{"compound": "bond scission of adsorbed CCHCH₂CC that gives CCHCHCC* and H* on ruthenium (0001)", "method": "optB88-vdW//rev-vdW-DF2", "remark": "the same calculation in rev-vdW-DF2 missed its lab check", "activation barrier relative to the adsorbed reactant [eV]": 0.91}